Computed values

crystal	space group	system	theory	remark	result
cubic perovskite potassium nickel trifluoride	-	-	PBE	-	mean electron effective mass 2.26 electron masses
GeSb2Se4	-	ultrathin sheet, +1% uniaxial strain in its plane, at right angles to a shortest lattice vector	LDA	doubtful	electron affinity 4.87 eV
Bi3SbTe6	No. 6	-2.4% uniaxial strain along [100]	r2SCAN+D3(BJ)	-	volume 34.2 Å³ per atom
Al2AsB2N3	No. 160	-	r2SCAN+D4	-	density of states within about 0.2 eV of the Fermi level 0.095 states/eV per atom
GdMgPb	No. 62	-	PBE+U	-	net magnetic moment 2.56 μB per atom
CHf2N2Zr	No. 44	+2% biaxial strain in the (001) plane	PBEsol	-	calculated band gap 0.00 eV
Pb2TiSnO6	P4/mmm	-	vdW-DF-cx	doubtful: it includes the strain energy of another functional's geometry	formation energy -2.01 eV per atom
Mo3W4	No. 42	-0.5% biaxial strain in the (001) plane	EAM (force field)	-	volume 15.7 Å³ per atom